Calculated properties

When orthorhombic Cu2Ag6Fe [Fmmm] is calculated with PBEsol+DMFT, the largest screened d-shell local moment in the paramagnetic phase is 2.709 μ_B and the maximum short-time (τ = 0) d-shell moment is 2.805 μ_B. When hexagonal AlFe3Hf2 [P63/mmc] is calculated with PBEsol+DMFT, the largest screened d-shell local moment in the paramagnetic phase is 0.909 μ_B and the maximum short-time (τ = 0) d-shell moment is 1.953 μ_B. We ran PBEsol+DMFT on rhombohedral NiFe3 [R-3m] and found that its largest screened d-shell local moment in the paramagnetic phase is 2.048 μ_B and its maximum short-time (τ = 0) d-shell moment is 2.488 μ_B. When HfCo4As2 [P42/mnm] is calculated with PBEsol+DMFT, the largest screened d-shell local moment in the paramagnetic phase is 0.392 μ_B and the maximum short-time (τ = 0) d-shell moment is 1.464 μ_B. We ran PBEsol+DMFT on beta-H3Fe2O3Cl and found that its largest screened d-shell local moment in the paramagnetic phase is 3.869 μ_B and its maximum short-time (τ = 0) d-shell moment is 3.886 μ_B. When a P_O center (3-fold site) in orthorhombic CuGeO3 (1 out of 24) is calculated with PBEsol+DMFT (remark: not the ground state), the largest screened d-shell local moment in the paramagnetic phase is 0.885 μ_B and the maximum short-time (τ = 0) d-shell moment is 0.954 μ_B. When the (110) surface plane of monoclinic Co2Fe3Mn2 [C2/m] (d_slab = 7.6 Å) is calculated with PBEsol+DMFT, the largest screened d-shell local moment in the paramagnetic phase is 3.755 μ_B and the maximum short-time (τ = 0) d-shell moment is 3.864 μ_B. When tetragonal RhLaAsF [P4/nmm] is calculated with PBEsol+DMFT, the largest screened d-shell local moment in the paramagnetic phase is 0.110 μ_B, the maximum short-time (τ = 0) d-shell moment is 1.216 μ_B and the QP mass enhancement is 1.110.